DFT results

Formula, Symmetry, System, Functional, Remark, Result
MgSc5Ni3Au3, Imm2, -, r2SCAN, -, density 8.093 g/cm³; mean distance to the nearest neighbour 2.752 Å; lattice constant a 4.603 Å; lattice constant b 13.88 Å; lattice constant c 6.526 Å; mean distance from the Au site to its 14 nearest neighbours 3.015 Å
Ga3As2Se, P-3m1, -, r2SCAN, -, density 6.274 g/cm³; mean distance to the nearest neighbour 2.646 Å; lattice constant a 3.781 Å; lattice constant c 9.360 Å; mean distance from the Ga site to its 6 nearest neighbours 2.685 Å
NaAuS2, C2/m, -, PBEsol, -, density 5.225 g/cm³; mean distance to the nearest neighbour 2.475 Å; lattice constant a 8.785 Å; lattice constant b 3.547 Å; lattice constant c 6.910 Å; β of the conventional cell 123.0 °
C12H8N2Te4, P-1, -, r2SCAN+D3(BJ), -, density 3.417 g/cm³; mean distance to the nearest neighbour 1.345 Å; lattice constant a 3.506 Å; lattice constant b 9.113 Å; lattice constant c 10.75 Å; mean distance from the Te site to its first shell of neighbours 1.886 Å
CaCo2O3, Cmmm, -, r2SCAN, -, density 4.838 g/cm³; mean distance to the nearest neighbour 1.987 Å; lattice constant a 3.835 Å; lattice constant b 11.36 Å; lattice constant c 3.246 Å; mean distance from the Co site to its 4 nearest neighbours 1.902 Å
Li2InBS4, Fmm2, -, PBEsol, -, density 3.049 g/cm³; mean distance to the nearest neighbour 2.120 Å
InAl7As7P, Cm, -, HSE06, -, density 3.852 g/cm³; mean distance to the nearest neighbour 2.445 Å; lattice constant a 13.38 Å; lattice constant b 4.029 Å; lattice constant c 13.95 Å; β of the conventional cell 100.0 °
KSeO4, P-1, -, PBEsol, -, density 2.877 g/cm³; mean distance to the nearest neighbour 1.782 Å; lattice constant a 5.304 Å; lattice constant b 6.086 Å; lattice constant c 7.016 Å; mean distance from the K site to its 6 nearest neighbours 2.732 Å
CaAgGa3, I-4m2, -, r2SCAN, -, density 5.971 g/cm³; mean distance to the nearest neighbour 2.679 Å; lattice constant a 4.257 Å; lattice constant c 10.96 Å; mean distance from the Ag site to its 4 nearest neighbours 2.609 Å
BaSb3, P21/c, at 4 GPa, r2SCAN, doubtful: the cell's symmetry or starting geometry may have kept it from a lower structure, density 6.628 g/cm³; mean distance to the nearest neighbour 3.004 Å; shortest distance from Ba to its first shell of neighbours 3.485 Å; longest distance from Ba to its first shell of neighbours 3.656 Å; change in volume -15.76 %
Rb4NaInLi2Te4, I-42m, -, PBEsol, -, density 3.922 g/cm³; mean distance to the nearest neighbour 3.255 Å; lattice constant a 7.198 Å; lattice constant c 16.41 Å; mean distance from the In site to its 4 nearest neighbours 3.176 Å
Cs2PbF6, Fm-3m, -, r2SCAN, -, density 4.935 g/cm³; mean distance to the nearest neighbour 2.341 Å; lattice constant a 9.245 Å; mean distance from the Pb site to its 6 nearest neighbours 2.074 Å
BeNa2GeS4, I-4, -, HSE06, -, density 2.548 g/cm³; mean distance to the nearest neighbour 2.295 Å; lattice constant a 6.194 Å; lattice constant c 8.694 Å; mean distance from the Na site to its 4 nearest neighbours 2.785 Å
FePtB2, Amm2, -, PBEsol, -, density 12.25 g/cm³; mean distance to the nearest neighbour 2.016 Å; lattice constant a 3.162 Å; lattice constant b 3.114 Å; lattice constant c 7.507 Å; mean distance from the Pt site to its 7 nearest neighbours 2.265 Å
ordered PbSe0.5Te0.5, Imma, -, HSE06, -, density 8.063 g/cm³; mean distance to the nearest neighbour 3.140 Å; lattice constant a 8.977 Å; lattice constant b 12.69 Å; lattice constant c 8.979 Å
Cu2Co2In3Sn, Pmm2, -, r2SCAN, -, density 8.583 g/cm³; mean distance to the nearest neighbour 2.592 Å; lattice constant a 3.428 Å; lattice constant b 4.049 Å; lattice constant c 9.869 Å